First-principles data

- TiMoAlC (space group P-3m1), +1% biaxial strain in the (0001) plane: DFT (PBE) density of states within about 0.2 eV of the Fermi energy 0.301 states/eV per atom
- TlSe-type thallium indium ditelluride: DFT (PBEsol) calculated lowest direct bandgap 0.396 eV
- SiGe5N8 (space group Pm), [001] axis strained uniaxially by +1.5%: DFT (PBEsol) energy relative to the unstrained structure 1.894 meV atom⁻¹, uniaxial stress (+ tensile, − compressive) 3.383 GPa
- Mg3Ag4In (space group R-3m): DFT (PBEsol) density of states within about 0.2 eV of the Fermi energy 0.250 states/eV per atom